Simulation summary

triclinic Ba(AsF₆)₂ (P1) | r2SCAN+rVV10 | bulk modulus: 20 GPa
orthorhombic ZrMnAl (Amm2) | r²SCAN | bulk modulus: 98 GPa
tetragonal Mg₃NbRh₄ (I4/mmm) | r²SCAN | bulk modulus: 154 GPa
trigonal YCrMoO₆ (P-31c) | r2SCAN+U | bulk modulus: 164 GPa
rhombohedral Y₈GeP₃S₄ (R-3m) | r²SCAN | bulk modulus: 89 GPa
trigonal CaMgPt₂Si₂ (P-3m1) | r²SCAN | bulk modulus: 103 GPa
η-carbide W₃Fe₃C | r²SCAN | bulk modulus: 254 GPa
hexagonal Ba₂Zn₂As₂O (P6₃/mmc) | r²SCAN | bulk modulus: 59 GPa
monoclinic Mn(SeO₄)₂ (C2/m) | r2SCAN+rVV10 | bulk modulus: 23 GPa
Ir8Zn (I4/mmm) | r²SCAN | bulk modulus: 329 GPa
orthorhombic Sr₄Y₂Cu₄Fe₂O₁₅ (Fmmm) | r2SCAN+U | bulk modulus: 140 GPa
Hf3P2 (Pnma) | r²SCAN | bulk modulus: 159 GPa
monoclinic NaSr₂IO₆ (P2₁/c) | r²SCAN | bulk modulus: 80 GPa
monoclinic Zr₄N₃ (C2/m) | r²SCAN | bulk modulus: 210 GPa
Ca2ZrTiGe2O10 (P-1) | r²SCAN | bulk modulus: 118 GPa
tetragonal HfPd₅Ag₂ (I4/mmm) | r²SCAN | bulk modulus: 158 GPa